Computed values

An O atom (bonded to 2 In and 1 Ga at 1.93 to 2.21 Å) in amorphous indium gallium oxide with an atomic In:Ga ratio of 1:1 (defect-free quenched configuration #4) was studied in LAK on r²SCAN geometries (remark: such values missed their lab check; a learned potential made the glass), where its ¹⁷O quadrupole coupling C_Q (eQV_zz/h) equals 5.79 MHz.
An O atom (bonded to 1 In and 2 Ga; 3.12 Å from the defect) at an O vacancy holding one H (charge +1; as H on metal; the missing O was bonded to 2 In and 2 Zn; nearest metals In at 2.0 Å, Zn at 2.2 Å, In at 2.2 Å, Zn at 2.3 Å and Ga at 3.4 Å) in low-density amorphous InGaZnO4 (5.24 g/cm³) was studied in r2SCAN (remark: such values missed their lab check; a learned potential made the glass), where its ¹⁷O quadrupole coupling C_Q (eQV_zz/h) equals 4.97 MHz and its EFG tensor asymmetry equals 0.37.
Within r2SCAN, an O atom (bonded to 3 In and 1 Zn; 3.64 Å from the defect) at an O vacancy (charge +2; the missing O was bonded to 2 In and 1 Zn; nearest metals Zn at 2.0 Å, In at 2.3 Å, In at 2.6 Å, Ga at 3.2 Å and Zn at 3.3 Å) in a-In–Ga–Zn–O with cation ratio In:Ga:Zn = 3:1:2 (remark: such values missed their lab check; a learned potential made the glass) is found to have a ¹⁷O quadrupole coupling C_Q (eQV_zz/h) of -1.96 MHz and an EFG tensor asymmetry of 0.42.
An O atom (bonded to 4 In; 3.09 Å from the defect) at interstitial H (charge +1; as a hydroxyl; nearest metals In at 2.6 Å, In at 2.7 Å, In at 2.8 Å, Ga at 2.8 Å and In at 3.0 Å) in a-In–Ga–Zn–O with cation ratio In:Ga:Zn = 3:1:1 was studied in r2SCAN (remark: such values missed their lab check; a learned potential made the glass; the sign means little, as η is near 1), where its ¹⁷O quadrupole coupling C_Q (eQV_zz/h) equals 0.95 MHz and its EFG tensor asymmetry equals 0.90.
Within r2SCAN, an O atom (bonded to 4 Zn at 1.90 to 2.01 Å) in amorphous gallium zinc oxide with an atomic Ga:Zn ratio of 1:1 (defect-free quenched configuration #1) (remark: such values missed their lab check; a learned potential made the glass) is found to have a ¹⁷O quadrupole coupling C_Q (eQV_zz/h) of -1.43 MHz and an EFG tensor asymmetry of 0.86.
An O atom (bonded to 2 In and 2 Ga at 1.92 to 2.29 Å) in a-In–Ga–Zn–O with cation ratio In:Ga:Zn = 2:1:1 (defect-free quenched configuration #7) was studied in r²SCAN with semicore states (remark: such values missed their lab check; a learned potential made the glass), where its ¹⁷O quadrupole coupling C_Q (eQV_zz/h) equals 2.07 MHz.
An O atom (bonded to 1 Ga and 3 Zn at 1.92 to 2.09 Å) in a-In–Ga–Zn–O with cation ratio In:Ga:Zn = 1:3:6 (defect-free quenched configuration #2) was studied in HSE06 on r²SCAN geometries (remark: such values missed their lab check; a learned potential made the glass), where its ¹⁷O quadrupole coupling C_Q (eQV_zz/h) equals -1.74 MHz.
Within HSE06 on r²SCAN geometries, an O atom (bonded to 4 In at 2.08 to 2.40 Å) in In2O3 in the amorphous state (defect-free quenched configuration #4) (remark: such values missed their lab check; a learned potential made the glass) is found to have a ¹⁷O quadrupole coupling C_Q (eQV_zz/h) of -1.40 MHz.
An O atom (bonded to 1 In and 2 Ga at 1.84 to 2.07 Å) in amorphous In-Ga oxide (In:Ga = 2:1) (defect-free, quenched sample 1) was studied in r²SCAN with semicore states (remark: such values missed their lab check; a learned potential made the glass), where its ¹⁷O quadrupole coupling C_Q (eQV_zz/h) equals 5.26 MHz.
Within r2SCAN, an O atom (neighbours Ga at 1.87 Å (which has 5 O), Ga at 1.89 Å (5 O), Ga at 1.89 Å (4 O); 2.71 Å from the defect) at an O vacancy (charge +2; the missing O was bonded to 3 Ga; nearest metals Ga at 1.9 Å, Ga at 2.1 Å, Ga at 2.3 Å, Ga at 3.0 Å and Ga at 3.1 Å) in Ga2O3 in the amorphous state (remark: such values missed their lab check; a learned potential made the glass; includes a lasting rearrangement of the glass) is found to have a ¹⁷O quadrupole coupling C_Q (eQV_zz/h) of 5.41 MHz and an EFG tensor asymmetry of 0.58.
Within HSE06 on r²SCAN geometries, an O atom (bonded to 3 In and 1 Ga at 1.94 to 2.28 Å) in a-In–Ga–Zn–O with cation ratio In:Ga:Zn = 3:2:1 (defect-free quenched configuration #2) (remark: such values missed their lab check; a learned potential made the glass) is found to have a ¹⁷O quadrupole coupling C_Q (eQV_zz/h) of -2.71 MHz.
Within HSE06 on r²SCAN geometries, an O atom (bonded to 2 Ga and 1 Zn at 1.82 to 1.98 Å) in a-In–Ga–Zn–O with cation ratio In:Ga:Zn = 1:4:1 (defect-free quenched configuration #2) (remark: such values missed their lab check; a learned potential made the glass; the sign means little, as η is near 1) is found to have a ¹⁷O quadrupole coupling C_Q (eQV_zz/h) of 4.04 MHz.
Within r2SCAN, an O atom (bonded to 1 In and 2 Ga; 3.42 Å from the defect) at an O vacancy (charge +2; the missing O was bonded to 2 In and 1 Ga; nearest metals In at 2.4 Å, In at 2.5 Å, Ga at 3.0 Å, In at 3.2 Å and Ga at 3.4 Å) in amorphous indium gallium oxide with an atomic In:Ga ratio of 3:1 (remark: such values missed their lab check; a learned potential made the glass; the sign means little, as η is near 1) is found to have a ¹⁷O quadrupole coupling C_Q (eQV_zz/h) of 5.25 MHz and an EFG tensor asymmetry of 0.93.
An O atom (bonded to 1 In and 2 Zn; 3.38 Å from the defect) at interstitial H (charge -1; as a hydroxyl; nearest metals Zn at 2.5 Å, Zn at 2.5 Å, Zn at 2.5 Å, Ga at 3.2 Å and Ga at 3.2 Å) in a-In–Ga–Zn–O with cation ratio In:Ga:Zn = 1:2:1 was studied in r2SCAN (remark: such values missed their lab check; a learned potential made the glass; metals trap two of the electrons, and in HSE06 such forms are almost never as stable as charge +1; includes a lasting rearrangement of the glass), where its ¹⁷O quadrupole coupling C_Q (eQV_zz/h) equals 4.98 MHz and its EFG tensor asymmetry equals 0.21.
An O atom (bonded to 1 In, 1 Ga and 2 Zn at 1.88 to 2.28 Å) in a-In–Ga–Zn–O with cation ratio In:Ga:Zn = 1:3:2 (defect-free quenched configuration #5) was studied in r²SCAN with semicore states (remark: such values missed their lab check; a learned potential made the glass), where its ¹⁷O quadrupole coupling C_Q (eQV_zz/h) equals -1.66 MHz.
An O atom (bonded to 2 Ga at 1.82 to 1.85 Å) in amorphous indium gallium oxide with an atomic In:Ga ratio of 1:2 (defect-free quenched configuration #2) was studied in HSE06 on r²SCAN geometries (remark: such values missed their lab check; a learned potential made the glass), where its ¹⁷O quadrupole coupling C_Q (eQV_zz/h) equals 5.31 MHz.
Within r2SCAN, an O atom (bonded to 1 In and 3 Zn; 2.68 Å from the defect) at interstitial H (charge +1; as a hydroxyl; nearest metals Zn at 2.5 Å, Zn at 2.5 Å, In at 2.6 Å, Zn at 2.7 Å and In at 2.7 Å) in a-In–Ga–Zn–O with cation ratio In:Ga:Zn = 1:1:4 (remark: such values missed their lab check; a learned potential made the glass; includes a lasting rearrangement of the glass) is found to have a ¹⁷O quadrupole coupling C_Q (eQV_zz/h) of 2.25 MHz and an EFG tensor asymmetry of 0.18.
An O atom (bonded to 1 In and 3 Zn at 1.94 to 2.21 Å) in amorphous In-Ga-Zn oxide (In:Ga:Zn = 1:1:2) (defect-free, quenched sample 2) was studied in HSE06 on r²SCAN geometries (remark: such values missed their lab check; a learned potential made the glass; the sign means little, as η is near 1), where its ¹⁷O quadrupole coupling C_Q (eQV_zz/h) equals -2.80 MHz.
Within r²SCAN with semicore states, an O atom (bonded to 2 In and 1 Ga at 1.84 to 2.30 Å) in amorphous In-Ga-Zn oxide (In:Ga:Zn = 2:2:1) (defect-free, quenched sample 1) (remark: such values missed their lab check; a learned potential made the glass) is found to have a ¹⁷O quadrupole coupling C_Q (eQV_zz/h) of 5.18 MHz.
Within HSE06 on r²SCAN geometries, an O atom (bonded to 2 In and 2 Zn; 3.26 Å from the defect) at an O vacancy (charge +2; the missing O was bonded to 3 In and 1 Ga; nearest metals Ga at 1.6 Å, In at 2.1 Å, In at 2.5 Å, In at 2.8 Å and In at 3.3 Å) in amorphous In-Ga-Zn oxide (In:Ga:Zn = 4:1:1) (remark: such values missed their lab check; a learned potential made the glass) is found to have a ¹⁷O quadrupole coupling C_Q (eQV_zz/h) of -2.22 MHz.